amorphous InGaZnO₄ generated with a cooling rate of 270 K/ps, O atom (neighbours Zn at 2.06 Å (which has 5 O), In at 2.10 Å (5 O), In at 2.14 Å (6 O), In at 2.30 Å (7 O)), defect-free, quenched sample 4, 1 eV broadening, energy scale calibrated to ZnO's measured peak by LAK with a full core hole on r2SCAN geometries (remark: such values missed their lab check; a learned potential made the glass) -> O K-edge absorption onset at a cross section of 0.25 Mb 531.54 eV, centre of gravity of the oxygen K-edge X-ray absorption spectrum over 528–548 eV 538.43 eV, O K-edge XANES peak energy (peak 1 of 3) 533.3 eV, hν at the 2nd of 3 O K-edge absorption maxima 535.8 eV, photon energy at the 3rd of 3 O K-edge absorption maxima 539.7 eV
Mo(PF₂)(a) → Mo(a) + PF₂(a) on the (110) face of molybdenum by rev-vdW-DF2 (remark: this method missed its lab check; the saddle has no imaginary mode on a rigid slab) -> energy barrier for the surface reaction from the adsorbed initial state 0.15 eV
aluminum nitride (AlN) (P6₃mc, No. 186), wurtzite structure, in tension along [0001], other stresses relaxed by DFT-r2SCAN -> transverse strain along [2-1-10] at 1% tensile strain -0.2 %, transverse strain along [2-1-10] at 2.5% tensile strain -0.4 %, transverse strain along [2-1-10] at 5% tensile strain -0.8 %, transverse strain along [2-1-10] at 7.5% tensile strain -1.0 %, transverse strain along [2-1-10] at 10% tensile strain -1.2 %, transverse strain along [2-1-10] at 12.5% tensile strain -1.3 %
α-cristobalite SiO2(101) with 4.9 NH2 per nm², band of the N-C stretch of CH3 bonded to N (mixed with the N-C stretch of CH2 bonded to C and N; skeletal bend at Hf bonded to five N; the higher in wavenumber of 2 such; one mode per cell) at the reacting site after the step N-H* + Hf(NEtMe)4 → N-Hf(NEtMe)3* + HNEtMe, 1.6 nm² cell by r2SCAN+rVV10 (remark: one of several forms of this termination; the product may have lower forms) -> bond length averaged over the stretching bonds 1.457 Å, interatomic force constant along the bond axis, from the Cartesian Hessian 19.2 eV/Å², weight of the assigned motion in the band 27 %
W(110) with 3.5×10¹⁴ cm⁻² F adsorbed on the terrace, etch step *WOF + *F → WOF2(g) (the W is an adatom, and takes F from the terrace), 1.13 nm² cell by r2SCAN+rVV10 (remark: not checked against measurements; a structure isn't fully relaxed; its electronic state is in doubt; the open-shell product is less sure) -> ΔE_rxn (to separated products) 5.66 eV, energy of the desorbed gaseous product relative to its adsorbed state 5.12 eV
Al3Sc (Pm-3m), Mg migration by the vacancy mechanism, on Al's site, paired with a vacancy of Al by PBEsol on r2SCAN geometries (remark: not checked against measurements) -> vacancy–solute binding energy, positive for attraction -0.05 eV
removal of one iodine atom from an isolated RuI(CO) molecule to leave Ru(CO) by ωB97M-V//ωB97X-D3(BJ) (remark: not checked against measurements; includes a large, rough spin-orbit shift; a ground state's spin is unsure) -> bond dissociation energy at 0 K 2.38 eV
monoclinic hafnium dioxide, Fe in an interstitial position, charge +3, spin 3/2, about Ci symmetry by r2SCAN on HSE06 geometries -> spin population summed over all Fe atoms 2.68 electrons, spin population summed over all Hf atoms -0.01 electrons, spin population summed over all O atoms 0.33 electrons